{"compound": "Fe-Co-Ni compound Fe8Co2Ni", "space_group": "C2/m", "method": "r2SCAN", "remark": "metallic, and in good metals electrons carry most of the heat", "B/G ratio": 2.08, "longitudinal wave speed cL [km s⁻¹]": 6.17, "transverse sound velocity [km s⁻¹]": 3.34, "mean acoustic wave velocity [km s⁻¹]": 3.73, "Debye temperature θD [K]": 491, "minimum lattice contribution to the thermal conductivity [W/(m K)]": 1.4}